Ba$_{2}$MgTaO$_{6}$ [Fm$\bar{3}$m]; DFT (r2SCAN); real part of the relative permittivity at 633 nm: 2.5; imaginary part of the dielectric function at 633 nm: 0.17
EuYbI4 [P2/m]; r2SCAN+rVV10; in-plane electron mass: 0.45 mₑ; n-type DOS effective mass: 0.60 mₑ; effective density of states in the conduction band at 300 K: 1.2e+19 per cm³; energy offset of the next same-spin conduction band: 0.15 eV; absolute energy difference between the majority- and minority-spin conduction band edges: 0.30 eV; density-of-states mass m$_{d}$* for holes: 35 mₑ